Relaxed structures from a DFT study of a Ge vacancy near the interface of HfO2 on Ge(001)

They can include metastable forms and reference structures, such as a clean host or a free molecule. Learned potentials proposed many of the starting structures, and made any amorphous part.

A periodic cell (Ge87H4Hf37O86, charge +4), relaxed in r2SCAN:
214
Lattice="11.3521 0 0 0 11.3521 0 -0.0988 -0.4446 27.7928" pbc="T T T"
Ge 0.379 2.474 0.498
Ge 8.2 5.538 0.538
Ge 5.913 7.957 0.515
Ge 11.148 8.792 0.457
Ge 2.682 0.107 0.612
Ge 5.165 3.243 0.645
Ge 3.343 5.007 0.647
Ge 8.834 11.281 0.704
Ge 9.885 7.035 1.682
Ge 7.127 9.794 1.725
Ge 4.253 1.401 1.942
Ge 4.246 6.902 1.94
Ge 1.508 4.11 1.952
Ge 6.979 4.099 2.038
Ge 1.345 9.937 1.983
Ge 10.136 1.398 2.079
Ge -0.001 5.628 3.157
Ge 2.834 8.436 3.249
Ge 8.543 8.428 3.244
Ge 5.719 11.236 3.191
Ge 8.552 2.76 3.349
Ge 2.83 2.7 3.451
Ge 5.695 5.613 3.452
Ge 0.064 11.289 3.532
Ge 7.134 1.27 4.685
Ge 9.973 4.239 4.697
Ge 1.427 6.995 4.651
Ge 4.304 9.853 4.669
Ge 4.278 4.148 4.794
Ge 7.149 7.058 4.76
Ge 9.938 9.807 4.758
Ge 1.478 1.346 4.922
Ge 5.734 2.705 6.127
Ge 2.848 5.607 6.121
Ge 0.05 8.396 6.121
Ge 5.71 8.459 6.147
Ge 8.54 11.25 6.148
Ge 0.029 2.848 6.197
Ge 8.575 5.633 6.15
Ge 2.943 11.242 6.191
Ge 9.951 1.359 7.54
Ge 7.141 4.174 7.511
Ge 4.266 7.02 7.538
Ge 1.497 9.793 7.533
Ge 4.347 1.327 7.594
Ge 1.493 4.243 7.61
Ge 10.021 7.003 7.584
Ge 7.139 9.874 7.572
Ge 0.099 -0.093 8.899
Ge 5.676 5.559 8.921
Ge 5.759 -0.092 9.011
Ge 2.901 2.767 8.977
Ge 8.548 2.796 8.976
Ge 2.866 8.411 9.029
Ge 8.628 8.447 8.976
Ge 0.149 5.729 9.069
Ge 1.521 1.268 10.331
Ge 10.194 4.114 10.347
Ge 7.13 7.031 10.292
Ge 10.014 9.94 10.346
Ge 7.17 1.352 10.375
Ge 4.256 4.222 10.416
Ge 4.344 9.818 10.378
Ge 1.435 7.205 10.631
Ge 8.415 5.309 11.397
Ge 8.661 -0.013 11.833
Ge 0.133 2.603 11.811
Ge 5.629 2.686 11.772
Ge 5.707 8.344 11.797
Ge 2.852 11.161 11.765
Ge 2.827 5.619 11.951
Ge 7.281 3.988 13.021
Ge 7.182 9.872 13.037
Ge 1.402 9.712 13.125
Ge 4.218 1.285 13.189
Ge 1.418 4.082 13.274
Ge 4.304 6.971 13.341
Ge 10.072 1.275 13.364
Ge 6.165 5.716 14.254
Ge 5.649 -0.201 14.425
Ge 9.032 3.168 14.523
Ge 3.21 8.795 14.624
Ge 2.651 2.454 14.677
Ge 10.896 4.724 14.656
O 7.062 7.258 14.654
Ge 8.417 8.541 14.665
Ge 0.279 -0.033 14.819
O 4.463 10.034 15.199
Ge 10.233 6.945 15.269
O 1.523 1.192 15.393
H 6.421 0.473 15.576
O 0.39 7.516 15.921
O 6.295 5.253 15.963
H 0.037 4.354 16.065
O 3.368 2.82 16.22
O 8.386 3.073 16.16
O 10.94 10.535 16.184
O 2.761 8.537 16.29
O 7.81 9.017 16.283
O 3.094 5.676 16.421
O 9.015 6.374 16.519
Hf 6.687 7.217 16.824
O 5.101 8.121 17.145
Hf 1.834 6.968 17.316
O 4.353 0.599 17.363
Hf 7.263 4.052 17.493
Hf 4.106 9.886 17.509
O 2.165 10.709 17.473
O 8.193 0.504 17.609
O 5.598 2.998 17.588
Hf 2.385 1.355 17.728
Hf 3.833 4.373 17.692
Hf 6.231 1.076 18.049
O 0.173 5.908 18.01
O 0.292 1.086 18.111
O 10.09 8.658 18.145
O 2.023 3.374 18.158
Hf 8.23 9.854 18.207
Hf 0.338 10.103 18.156
O 6.142 10.336 18.182
O 5.709 5.621 18.307
Hf 9.734 6.739 18.414
O 7.672 7.733 18.584
Hf 9.756 1.511 18.692
O 8.21 5.282 18.786
O 1.601 8.432 18.808
O 2.674 5.722 18.927
O 7.915 2.697 18.988
O 10.376 3.499 18.991
O 9.858 10.818 19.16
Hf 0.783 4.391 19.315
O 3.943 9.869 19.527
O 2.793 1.225 19.763
O 5.683 0.966 19.921
O 4.157 3.812 19.911
Hf 6.602 6.457 19.889
O 0.898 10.598 20.041
O 7.682 10.17 20.177
O 10.045 6.099 20.316
Hf 8.946 4.083 20.461
O 5.885 8.18 20.506
Hf 5.695 10.264 20.643
Hf 2.383 9.195 20.704
O 10.101 1.43 20.762
O 1.198 3.021 20.812
Hf 4.339 2.109 20.915
Hf 3.272 5.492 20.886
O 1.11 5.549 21.061
Hf 1.117 0.99 21.164
O 7.67 5.447 21.235
Hf 9.4 10.552 21.219
O 3.272 7.421 21.296
O 5.236 5.811 21.49
O 10.323 3.957 21.941
O 9.452 8.622 21.914
O 7.945 3.094 22.046
Hf 10.897 6.818 22.005
O 0.838 8.362 22.027
O 4.15 9.608 22.022
O 2.022 10.776 22.165
O 5.361 0.401 22.322
O 10.935 -0.276 22.447
O 2.989 1.715 22.372
Hf 5.073 7.803 22.41
O 8.29 0.321 22.473
O 5.191 3.146 22.589
Hf 0.89 4 22.636
O 2.92 4.469 22.586
O 6.689 9.305 22.716
Hf 9.556 2.004 22.821
Hf 6.644 4.54 22.755
O 0.368 2.001 23.191
O 6.691 6.771 23.331
Hf 3.621 -0.101 23.398
O 9.421 6.449 23.353
Hf 0.64 9.752 23.521
O 0.557 5.826 23.572
Hf 8.289 8.215 23.645
Hf 6.716 -0.155 23.852
Hf 3.711 3.303 24.018
O 4.544 7.51 24.339
O 2.5 9.767 24.329
O 9.536 3.437 24.454
O 10.348 8.956 24.47
O 7.299 4.687 24.65
O 9.618 0.996 24.689
O 1.661 3.696 24.661
O 4.994 10.495 24.722
O 4.765 4.752 24.834
O 2.974 1.43 24.869
O 7.003 1.596 24.881
O 8.02 9.945 24.857
Hf 9.256 5.427 25.085
O 0.401 -0.26 25.182
Hf 0.971 1.685 25.179
Hf 6.033 6.334 25.281
Hf 1.342 5.726 25.508
O 8.043 7.081 25.465
Hf 9.792 10.544 25.607
Hf 3.634 8.819 25.661
Hf 8.544 2.299 25.842
O 2.142 7.493 25.8
O 10.893 5.756 26.205
O 11.013 2.369 26.667
O 5.237 7.811 26.68
O 8.594 4.143 26.924
O 2.522 4.855 26.902
O 8.616 0.494 27.028
H 5.542 2.389 27.034
H 0.423 8.015 26.958
O 3.355 9.976 27.27
O 1.552 0.927 27.573
O 6.726 6.064 27.625
O 9.919 9.697 27.603

A periodic cell (Ge87H4Hf37O86, charge -3, net moment 1 μB), relaxed in r2SCAN:
214
Lattice="11.3521 0 0 0 11.3521 0 -0.0988 -0.4446 27.7928" pbc="T T T"
Ge 0.425 2.474 0.49
Ge 8.185 5.532 0.529
Ge 5.885 7.946 0.48
Ge 11.092 8.8 0.483
Ge 2.705 0.051 0.6
Ge 8.765 0.002 0.729
Ge 5.147 3.241 0.674
Ge 3.334 5.013 0.674
Ge 9.838 7.032 1.7
Ge 7.093 9.786 1.729
Ge 4.24 1.372 1.949
Ge 1.502 4.1 1.978
Ge 4.239 6.901 1.96
Ge 1.333 9.91 1.976
Ge 10.135 1.425 2.081
Ge 6.969 4.106 2.057
Ge 11.309 5.609 3.185
Ge 5.687 11.215 3.23
Ge 2.796 8.413 3.287
Ge 8.496 8.414 3.272
Ge 8.528 2.755 3.384
Ge 2.814 2.671 3.475
Ge 5.667 5.602 3.488
Ge 0.034 11.264 3.529
Ge 7.106 1.251 4.723
Ge 9.935 4.232 4.747
Ge 1.375 6.973 4.698
Ge 4.252 9.838 4.709
Ge 4.237 4.136 4.837
Ge 7.104 7.051 4.808
Ge 9.888 9.798 4.788
Ge 1.437 1.314 4.932
Ge 5.701 2.696 6.174
Ge 11.325 2.784 6.221
Ge 2.792 5.577 6.179
Ge 8.524 5.623 6.21
Ge -0.02 8.373 6.17
Ge 5.649 8.447 6.195
Ge 2.877 11.217 6.244
Ge 8.482 11.227 6.204
Ge 4.298 1.312 7.646
Ge 9.903 1.318 7.61
Ge 7.099 4.145 7.594
Ge 1.398 4.195 7.647
Ge 4.204 7.01 7.597
Ge 1.413 9.785 7.596
Ge 7.077 9.831 7.65
Ge 9.932 7.002 7.663
Ge 2.845 2.748 9.031
Ge 8.537 2.773 9.05
Ge 5.656 5.585 8.992
Ge 11.295 11.174 8.996
Ge 5.674 -0.114 9.088
Ge 0.03 5.623 9.092
Ge 2.738 8.337 9.07
Ge 8.542 8.466 9.08
Ge 1.415 1.249 10.349
Ge 7.147 6.92 10.413
Ge 4.173 9.811 10.431
Ge 7.132 1.323 10.456
Ge 4.226 4.215 10.475
Ge 9.924 4.219 10.493
Ge 1.142 7.222 10.627
Ge 10.143 9.66 10.601
Ge 5.64 8.341 11.738
Ge 0.036 2.675 11.763
Ge 2.7 -0.173 11.881
Ge 8.643 -0.091 11.856
Ge 5.713 2.772 11.874
Ge 2.667 5.652 11.861
Ge 8.792 5.882 11.978
Ge 4.185 1.309 13.14
Ge 7.312 4.186 13.097
Ge 7.123 9.791 13.075
Ge 4.144 7.03 13.245
Ge 1.323 4.127 13.271
Ge 1.078 9.723 13.324
Ge 10.047 1.336 13.355
Ge 5.852 5.664 14.3
Ge 5.556 11.112 14.393
Ge 9.094 3.245 14.541
Ge 2.691 2.572 14.642
Ge 10.853 7.469 14.616
Ge 8.308 8.298 14.649
Ge 3.055 8.849 14.579
Ge 10.842 4.952 14.656
O 6.805 7.169 14.755
Ge 0.284 0.215 14.948
O 4.391 9.996 15.265
H 6.291 0.471 15.551
O 1.527 1.466 15.589
H 0.023 4.513 16.04
O 3.578 2.902 16.129
O 5.724 5.256 16.062
O 8.821 2.911 16.349
O 2.913 5.632 16.299
O 2.619 8.473 16.261
O 7.694 8.893 16.284
O -0.024 7.43 16.406
O 10.737 0.072 16.524
O 8.414 5.908 16.673
Hf 6.553 7.14 16.872
O 7.998 0.401 17.261
O 4.327 0.582 17.366
Hf 1.821 6.918 17.365
O 4.912 8.001 17.368
O 2.074 10.71 17.428
O 5.831 3.045 17.471
Hf 7.559 4.171 17.459
Hf 4.021 4.46 17.453
Hf 4.013 9.796 17.482
Hf 2.468 1.368 17.675
Hf 6.226 1.129 17.928
Hf 9.749 1.518 17.921
Hf 9.81 6.814 18.041
O 10 8.863 18.004
O 2.162 3.365 18.091
Hf 8.146 9.857 18.11
O 0.239 5.785 18.163
Hf 0.248 10.181 18.206
O 6.054 10.272 18.25
O 6.016 5.584 18.422
O 7.755 7.688 18.537
O 0.514 1.03 18.65
O 8.049 2.498 18.838
O 10.491 3.275 18.824
O 2.933 5.773 18.804
O 1.6 8.454 18.839
O 9.679 -0.243 18.962
O 8.548 5.095 18.978
Hf 0.838 4.226 19.261
O 3.865 9.838 19.519
O 5.754 0.975 19.844
O 2.859 1.144 19.761
O 4.254 3.739 19.804
Hf 6.963 6.415 19.953
O 10.074 6.905 20.043
O 7.733 10.13 20.149
O 0.358 10.29 20.201
Hf 9.058 3.651 20.415
O 6.034 8.131 20.506
Hf 5.698 10.21 20.478
Hf 3.439 5.441 20.747
Hf 2.351 9.046 20.716
Hf 0.978 0.941 20.785
Hf 4.407 2.073 20.849
O 1.263 2.938 20.817
O 10.17 1.578 20.904
O 1.294 5.534 20.9
Hf 9.505 10.56 21.063
O 7.883 5.203 21.265
O 3.369 7.364 21.259
O 5.401 5.764 21.431
O 10.527 4.436 21.563
Hf 10.891 6.717 21.789
O 1.993 10.792 21.948
O 9.518 8.759 22.008
O 4.185 9.535 21.983
O 8.122 2.942 22.145
O 0.883 8.265 22.093
O 5.423 0.299 22.216
O 3.174 1.715 22.423
Hf 5.181 7.739 22.36
O 10.878 -0.155 22.533
O 8.33 0.176 22.46
O 5.337 3.11 22.483
O 3.026 4.393 22.458
Hf 1.004 4.019 22.572
Hf 6.773 4.466 22.758
O 6.735 9.19 22.813
Hf 9.643 1.761 22.9
Hf 3.623 -0.158 23.235
O 0.355 2.14 23.305
O 9.509 6.462 23.309
O 6.784 6.666 23.325
O 0.642 5.763 23.528
Hf 0.574 9.767 23.453
Hf 8.392 8.229 23.67
Hf 6.732 -0.234 23.782
Hf 3.813 3.21 23.922
O 2.448 9.793 24.233
O 4.611 7.485 24.294
O 9.569 3.406 24.422
O 10.377 8.978 24.549
O 1.861 3.715 24.619
O 4.962 10.447 24.634
O 7.387 4.574 24.71
O 4.877 4.71 24.725
O 9.493 0.973 24.785
O 6.879 1.573 24.792
O 3.068 1.401 24.866
O 8.035 9.937 24.912
Hf 9.357 5.4 25.023
O 0.379 -0.198 25.155
Hf 1.095 1.709 25.188
Hf 6.084 6.291 25.257
Hf 1.427 5.713 25.445
O 8.116 7.016 25.456
Hf 3.661 8.843 25.553
Hf 8.377 2.381 25.745
O 2.184 7.502 25.695
Hf 9.797 10.564 25.674
O 10.972 5.724 26.149
O 11.189 2.454 26.643
O 5.233 7.795 26.628
O 2.578 4.917 26.908
H 0.285 8.008 26.944
H 5.528 2.42 27.049
O 8.642 4.116 26.952
O 8.538 0.573 27.053
O 3.352 9.948 27.2
O 1.58 0.883 27.58
O 6.699 6.038 27.577
O 9.88 9.751 27.645

A periodic cell (Ge87H4Hf37O86, charge -4), relaxed in r2SCAN:
214
Lattice="11.3521 0 0 0 11.3521 0 -0.0988 -0.4446 27.7928" pbc="T T T"
Ge 11.059 8.845 0.415
Ge 0.41 2.484 0.488
Ge 8.181 5.538 0.516
Ge 5.878 7.964 0.488
Ge 8.742 0.04 0.65
Ge 2.703 0.063 0.6
Ge 5.137 3.256 0.672
Ge 3.329 5.032 0.685
Ge 9.837 7.061 1.664
Ge 7.09 9.816 1.712
Ge 1.309 9.914 1.946
Ge 4.229 1.389 1.952
Ge 1.494 4.107 1.979
Ge 4.237 6.913 1.971
Ge 10.106 1.43 2.054
Ge 6.964 4.118 2.051
Ge 11.301 5.631 3.17
Ge 5.676 11.228 3.228
Ge 2.775 8.423 3.28
Ge 8.496 8.435 3.252
Ge 8.52 2.767 3.381
Ge 2.803 2.679 3.482
Ge 5.668 5.611 3.493
Ge 0.012 11.268 3.505
Ge 7.096 1.261 4.723
Ge 9.932 4.253 4.739
Ge 1.367 6.979 4.702
Ge 4.233 9.846 4.706
Ge 4.233 4.142 4.836
Ge 7.11 7.071 4.8
Ge 9.881 9.807 4.788
Ge 1.416 1.311 4.924
Ge 5.688 2.7 6.18
Ge 11.314 2.792 6.212
Ge 2.791 5.578 6.183
Ge 8.532 5.65 6.214
Ge 11.325 8.383 6.177
Ge 5.642 8.456 6.187
Ge 8.472 11.237 6.206
Ge 2.846 11.208 6.254
Ge 4.283 1.302 7.644
Ge 9.898 1.33 7.609
Ge 1.397 4.184 7.647
Ge 7.095 4.167 7.582
Ge 4.193 7.027 7.597
Ge 1.383 9.783 7.639
Ge 9.944 7.014 7.694
Ge 7.078 9.825 7.65
Ge 2.841 2.735 9.042
Ge 8.507 2.778 9.035
Ge 5.639 5.584 8.984
Ge 11.231 11.163 9.031
Ge 5.67 -0.118 9.083
Ge 0.082 5.645 9.107
Ge 2.703 8.295 9.094
Ge 8.582 8.526 9.11
Ge 1.378 1.243 10.354
Ge 9.971 4.189 10.445
Ge 7.106 6.995 10.367
Ge 4.165 9.784 10.405
Ge 7.105 1.343 10.46
Ge 4.239 4.198 10.483
Ge 1.13 7.206 10.746
Ge 10.144 9.671 10.746
Ge 8.605 -0.028 11.847
Ge 0.023 2.657 11.818
Ge 2.698 5.601 11.828
Ge 8.618 5.719 11.838
Ge 5.624 8.364 11.775
Ge 2.692 11.149 11.838
Ge 5.692 2.754 11.87
Ge 4.121 1.307 13.131
Ge 10.229 7.255 13.132
Ge 7.081 9.874 13.095
Ge 7.344 4.077 13.169
Ge 4.158 6.967 13.25
Ge 1.196 9.655 13.225
Ge 1.322 4.143 13.288
Ge 10.048 1.301 13.429
Ge 5.905 5.635 14.273
Ge 5.498 -0.206 14.408
Ge 10.799 5.198 14.446
Ge 8.289 8.292 14.523
Ge 2.625 2.537 14.647
Ge 9.226 3.279 14.644
Ge 3.095 8.804 14.574
O 6.775 7.209 14.713
Ge 0.33 0.014 14.87
O 4.388 9.986 15.276
H 6.265 0.513 15.551
O 1.497 1.352 15.563
H -0.037 5.36 15.87
O 5.845 5.199 16.025
O 3.533 2.861 16.118
O 2.593 8.459 16.238
O 7.96 8.802 16.262
O 8.868 2.983 16.425
O 2.983 5.644 16.359
O 10.872 10.873 16.367
O 8.447 5.928 16.681
Hf 6.566 7.121 16.823
O -0.032 7.939 17.026
O 4.285 0.53 17.317
O 4.936 8.022 17.276
O 8.028 0.487 17.413
Hf 7.517 4.177 17.421
Hf 1.805 6.92 17.411
O 5.805 3.015 17.47
Hf 3.986 4.416 17.505
Hf 3.974 9.776 17.496
O 2.05 10.651 17.546
Hf 2.398 1.33 17.622
Hf 6.161 1.086 17.894
O 0.232 5.679 17.953
Hf 0.204 9.754 18.005
O 2.198 3.337 18.104
Hf 8.139 9.826 18.105
Hf 9.801 6.758 18.185
O 6.078 10.261 18.199
Hf 9.703 1.589 18.344
O 5.814 5.596 18.376
O 0.483 1.233 18.548
O 7.614 7.685 18.523
O 9.807 10.957 18.796
O 2.789 5.683 18.884
O 1.832 8.325 18.901
O 9.831 8.67 18.857
O 8.043 2.674 18.976
O 10.455 3.476 18.961
O 8.311 5.216 18.957
Hf 0.896 4.278 19.265
O 3.92 9.887 19.544
O 2.865 1.141 19.729
O 5.731 0.977 19.813
O 4.24 3.765 19.86
Hf 6.772 6.42 19.903
O 0.518 10.234 20.051
O 7.737 10.187 20.111
O 10.188 6.192 20.171
Hf 9.042 3.971 20.439
O 5.956 8.158 20.492
Hf 5.724 10.238 20.505
Hf 0.977 0.887 20.593
O 10.09 1.382 20.593
Hf 2.402 9.108 20.719
Hf 4.402 2.077 20.849
O 1.255 2.899 20.823
Hf 3.39 5.44 20.829
Hf 9.588 10.414 20.89
O 1.223 5.462 20.998
O 7.829 5.398 21.311
O 3.336 7.367 21.314
O 5.351 5.785 21.468
O 10.438 3.923 21.899
Hf 10.964 6.764 21.913
O 9.542 8.596 21.893
O 4.175 9.556 22.011
O 2.005 10.853 21.954
O 8.05 2.992 22.053
O 0.895 8.33 22.118
O 5.432 0.323 22.181
O 8.362 0.148 22.336
O 10.88 -0.134 22.365
Hf 5.167 7.767 22.375
O 3.22 1.753 22.463
O 5.331 3.147 22.481
O 3.026 4.408 22.526
Hf 0.996 3.907 22.616
Hf 9.681 1.822 22.703
O 6.753 9.213 22.721
Hf 6.767 4.488 22.751
Hf 3.648 -0.122 23.254
O 9.528 6.444 23.339
O 0.356 2.06 23.388
O 6.771 6.697 23.356
Hf 0.595 9.888 23.423
O 0.634 5.737 23.515
Hf 8.387 8.218 23.622
Hf 6.814 -0.178 23.688
Hf 3.851 3.212 23.951
O 4.608 7.504 24.308
O 2.438 9.879 24.273
O 9.562 3.424 24.419
O 10.338 9.061 24.431
O 9.313 0.988 24.599
O 5 10.439 24.593
O 6.739 1.625 24.717
O 1.867 3.705 24.661
O 7.381 4.549 24.713
O 4.877 4.735 24.771
O 3.111 1.409 24.904
O 7.981 9.906 24.868
O 0.303 -0.141 25.125
Hf 9.37 5.392 25.053
Hf 1.136 1.726 25.233
Hf 6.081 6.314 25.276
Hf 1.452 5.736 25.435
O 8.123 7.015 25.451
Hf 3.684 8.892 25.537
Hf 8.274 2.445 25.615
Hf 9.722 10.639 25.578
O 2.194 7.533 25.654
O 10.999 5.75 26.148
O 11.19 2.473 26.645
O 5.228 7.818 26.637
O 8.629 4.124 26.934
O 2.577 4.975 26.927
H 0.27 8.056 26.884
O 8.51 0.609 26.968
H 5.51 2.429 27.046
O 3.372 9.967 27.208
O 1.571 0.888 27.572
O 6.69 6.053 27.581
O 9.853 9.795 27.565

A periodic cell (Ge87H4Hf37O86, charge -3, net moment 1 μB), relaxed in r2SCAN:
214
Lattice="11.3521 0 0 0 11.3521 0 -0.0988 -0.4446 27.7928" pbc="T T T"
Ge 11.068 8.843 0.41
Ge 0.414 2.483 0.485
Ge 8.188 5.537 0.518
Ge 5.883 7.965 0.488
Ge 8.748 0.035 0.646
Ge 2.708 0.06 0.599
Ge 5.144 3.254 0.667
Ge 3.337 5.03 0.675
Ge 9.842 7.06 1.66
Ge 7.096 9.817 1.707
Ge 4.234 1.39 1.947
Ge 1.312 9.916 1.945
Ge 10.109 1.428 2.047
Ge 1.498 4.11 1.968
Ge 6.966 4.119 2.048
Ge 4.238 6.914 1.963
Ge 11.306 5.631 3.161
Ge 8.498 8.434 3.246
Ge 5.683 11.229 3.218
Ge 2.779 8.425 3.271
Ge 8.521 2.763 3.37
Ge 2.807 2.685 3.47
Ge 5.666 5.61 3.484
Ge 0.016 11.272 3.5
Ge 7.097 1.263 4.715
Ge 9.931 4.25 4.723
Ge 1.37 6.982 4.691
Ge 4.239 9.85 4.693
Ge 4.233 4.144 4.83
Ge 7.107 7.068 4.787
Ge 9.882 9.809 4.776
Ge 1.421 1.32 4.912
Ge 5.689 2.701 6.172
Ge 11.317 2.8 6.201
Ge 2.789 5.582 6.173
Ge 8.52 5.637 6.192
Ge 11.325 8.385 6.162
Ge 5.642 8.455 6.175
Ge 2.861 11.223 6.232
Ge 8.475 11.238 6.194
Ge 4.285 1.311 7.64
Ge 9.893 1.341 7.592
Ge 1.4 4.191 7.639
Ge 7.091 4.162 7.578
Ge 4.199 7.021 7.587
Ge 1.397 9.797 7.599
Ge 7.07 9.836 7.634
Ge 9.931 7.005 7.655
Ge 2.836 2.743 9.038
Ge 8.511 2.777 9.036
Ge 5.639 5.585 8.985
Ge 11.271 11.196 8.99
Ge 5.669 -0.118 9.079
Ge 0.042 5.634 9.083
Ge 2.721 8.331 9.063
Ge 8.557 8.492 9.072
Ge 1.388 1.253 10.361
Ge 7.103 6.988 10.377
Ge 4.168 9.795 10.409
Ge 7.124 1.321 10.451
Ge 4.221 4.213 10.477
Ge 9.959 4.187 10.457
Ge 10.14 9.679 10.613
Ge 1.134 7.215 10.651
Ge 0.021 2.66 11.818
Ge 5.621 8.363 11.771
Ge 2.695 11.152 11.844
Ge 8.634 -0.064 11.883
Ge 5.69 2.745 11.877
Ge 2.667 5.63 11.875
Ge 8.612 5.717 11.857
Ge 4.125 1.305 13.134
Ge 7.078 9.859 13.099
Ge 7.322 4.074 13.167
Ge 10.215 7.22 13.186
Ge 1.2 9.661 13.228
Ge 1.3 4.141 13.307
Ge 4.155 6.987 13.26
Ge 10.065 1.295 13.435
Ge 5.885 5.629 14.286
Ge 5.507 -0.202 14.419
Ge 10.767 5.161 14.487
Ge 8.275 8.273 14.534
Ge 9.186 3.258 14.645
Ge 3.096 8.819 14.586
Ge 2.631 2.537 14.658
O 6.763 7.198 14.715
Ge 0.35 0.012 14.885
O 4.401 9.985 15.274
H 6.289 0.509 15.553
O 1.506 1.353 15.566
H 11.278 5.299 15.914
O 5.825 5.193 16.029
O 3.551 2.866 16.108
O 2.594 8.463 16.238
O 7.966 8.789 16.261
O 8.828 2.973 16.41
O 2.979 5.64 16.353
O 10.886 10.853 16.363
O 8.44 5.916 16.681
Hf 6.562 7.111 16.836
O -0.025 7.929 17.024
O 4.293 0.527 17.32
O 4.932 8.016 17.275
O 8.038 0.482 17.433
Hf 7.508 4.168 17.442
Hf 1.81 6.915 17.414
O 5.798 3.01 17.482
Hf 3.987 4.416 17.507
Hf 3.982 9.775 17.515
O 2.057 10.647 17.55
Hf 2.404 1.321 17.646
Hf 6.169 1.081 17.909
O 0.238 5.672 17.953
Hf 0.212 9.739 18.012
O 2.2 3.333 18.096
Hf 8.145 9.817 18.114
Hf 9.804 6.743 18.191
O 6.082 10.255 18.196
Hf 9.708 1.575 18.385
O 5.821 5.591 18.377
O 7.61 7.682 18.526
O 0.487 1.226 18.557
O 9.82 10.935 18.801
O 2.795 5.68 18.882
O 1.842 8.325 18.899
O 9.835 8.652 18.856
O 8.04 2.68 18.983
O 10.455 3.474 18.961
O 8.314 5.22 18.964
Hf 0.9 4.269 19.267
O 3.929 9.886 19.554
O 2.869 1.134 19.735
O 5.737 0.969 19.823
O 4.24 3.76 19.86
Hf 6.774 6.418 19.914
O 0.53 10.225 20.055
O 7.741 10.181 20.113
O 10.194 6.178 20.176
Hf 9.047 3.978 20.448
O 5.958 8.153 20.498
Hf 5.731 10.233 20.523
Hf 0.981 0.877 20.607
O 10.082 1.376 20.587
Hf 2.406 9.104 20.727
O 1.255 2.89 20.823
Hf 3.393 5.436 20.831
Hf 4.409 2.075 20.856
Hf 9.59 10.404 20.9
O 1.228 5.455 20.997
O 7.832 5.399 21.322
O 3.339 7.362 21.317
O 5.354 5.78 21.472
O 10.443 3.917 21.903
Hf 10.97 6.761 21.916
O 9.545 8.589 21.894
O 4.177 9.55 22.02
O 2.011 10.848 21.961
O 8.054 2.991 22.058
O 0.899 8.327 22.124
O 5.436 0.319 22.19
O 8.368 0.14 22.339
O 10.89 -0.131 22.359
Hf 5.166 7.762 22.382
O 3.222 1.749 22.465
O 5.335 3.141 22.48
O 3.031 4.403 22.526
Hf 1.002 3.902 22.616
Hf 9.681 1.82 22.707
O 6.755 9.211 22.72
Hf 6.767 4.484 22.759
Hf 3.653 -0.125 23.263
O 9.534 6.443 23.342
O 0.36 2.056 23.386
O 6.775 6.696 23.362
Hf 0.6 9.887 23.427
O 0.638 5.733 23.516
Hf 8.389 8.214 23.625
Hf 6.818 -0.18 23.697
Hf 3.856 3.207 23.951
O 4.609 7.498 24.315
O 2.44 9.877 24.281
O 9.571 3.419 24.422
O 10.339 9.062 24.429
O 9.306 0.986 24.6
O 5.005 10.434 24.599
O 6.735 1.626 24.72
O 1.871 3.701 24.66
O 7.392 4.542 24.72
O 4.892 4.73 24.759
O 3.114 1.405 24.907
O 7.981 9.899 24.873
O 0.302 -0.14 25.124
Hf 9.379 5.389 25.053
Hf 1.14 1.726 25.23
Hf 6.088 6.312 25.278
Hf 1.457 5.736 25.432
O 8.13 7.009 25.455
Hf 3.688 8.889 25.54
Hf 8.271 2.449 25.613
Hf 9.723 10.638 25.577
O 2.196 7.532 25.662
O 11.007 5.747 26.153
O 11.195 2.471 26.646
O 5.236 7.816 26.639
O 8.636 4.12 26.942
O 2.596 4.968 26.915
H 0.284 8.054 26.881
O 8.511 0.604 26.971
H 5.518 2.424 27.043
O 3.382 9.96 27.218
O 1.574 0.884 27.576
O 6.697 6.053 27.59
O 9.858 9.789 27.566
